Mg on Zr's site next to N on O's site in monoclinic ZrO2 in P21/c (charge +2, spin 1/2, on the O site with 3 Zr at a mean 2.09 Å, about C1 symmetry, nucleus: Zr with 7 O at 2.04 to 2.47 Å, 3.54 Å from the atom with the most spin) was studied in DFT-HSE06 (remark: the isotropic part is numerically unsure by about 3 MHz; the isotropic part lacks core polarization), where its isotropic ⁹¹Zr HFCC equals -4.50 MHz.
The tungsten-silicon pair (W_Hf–Si_Hf) in HZO in Pc (polar orthorhombic phase, Hf and Zr in alternate (001) planes, charge 0, spin 1, about C1 symmetry, nucleus: Zr with 7 O at 2.11 to 2.30 Å, 3.36 Å from the atom with the most spin) was studied in PBEsol on HSE06 geometries (remark: hardly checked against measurements for such a metal; the isotropic part is numerically unsure by about 3 MHz; the isotropic part lacks core polarization), where its isotropic ⁹¹Zr HFCC equals -5.00 MHz.